Calculated properties

Calculations on BaGa2S2Se2 [Cccm] with GGA-PBEsol yield a transverse wave speed cT in a polycrystalline solid of 2.024 km/s and a θD from elastic constants of 224.3 K.
Calculations on Li2ZnSiSe2S2 [C2] with r²SCAN yield a transverse wave speed cT in a polycrystalline solid of 2.558 km/s and a θD from elastic constants of 308.1 K.
Calculations on CrFeB8 [P2/m] with PET-OMAD-S (machine-learned potential) yield a transverse wave speed cT in a polycrystalline solid of 6.813 km/s and a θD from elastic constants of 1163 K.
With GGA-PBEsol, we obtain for InGaAl4P6 [P3m1] a transverse wave speed cT in a polycrystalline solid of 3.680 km/s and a θD from elastic constants of 441.3 K.